First-principles data

| Formula | System | Method | Remark | Result |
|---|---|---|---|---|
| Si dangling bond (backed by two O and one Si) with added S near the interface of SiO2 on Si(110) | 1.4 Å from interface 1 on the amorphous SiO2 side | DFT-HSE06 | one site in one model; the passivant also bonds to other atoms | integrated spin density in charge state -1 0.00 μ_B; nearest-neighbour distance of the S atom (S–Si), q = -1 2.071 Å; IAO charge of the S atom, charge state -1 -0.49 e |
| surface reaction CHNH2_ads → CNH2_ads + H_ads on RuAl(110), Al/Ru termination | - | r2SCAN+rVV10//rev-vdW-DF2 | not checked against measurements; the slab's lower magnetic state isn't used | ΔE_rxn (species adsorbed separately) -0.85 eV |